Calculated properties

r2SCAN predicts that Rb2HgV2O7 (R-3m, #166) has a hole mass (in the ab plane) of 3.7 m_e and a hole mass (along c) of 4.9 m_e. r²SCAN+U gives Tl2CuMnCl6 (I4/m, #87) a hole mass (in the ab plane) of 2.2 m_e and a hole mass (along c) of 0.41 m_e. r2SCAN gives LiLa4AgO8 (Cmmm) a hole mass (along a) of 1.9 m_e, a hole mass (along c) of 2.0 m_e and a hole mass (along b) of 3.1 m_e. r2SCAN gives Pb2UO2(TeO3)3 (P21/c, #14) a hole mass (along b) of 4.6 m_e, a hole mass (at 14° from c) of 12 m_e and a hole mass (at 14° from the normal to the bc plane) of 14 m_e. r²SCAN+rVV10 predicts that C13H10Cl2O3S (P-1, #2) has a hole mass (at 18° from a) of 8.9 m_e, a hole mass (at 17° from [011]) of 24 m_e and a hole mass (at 23° from b) of 46 m_e. r2SCAN gives NaPt(SO4)2 (C2/m, #12) a hole mass (along b) of 4.2 m_e and a hole mass (along a) of 11 m_e. r2SCAN predicts that Na3ScF6 (P21/c) has a hole mass (at 11° from the normal to the ab plane) of 28 m_e. r²SCAN+rVV10 predicts that BaGa2As2 (P2/m, #10) has a hole mass (at 17° from a) of 0.11 m_e, a hole mass (along b) of 0.42 m_e and a hole mass (at 17° from the normal to the ab plane) of 0.56 m_e.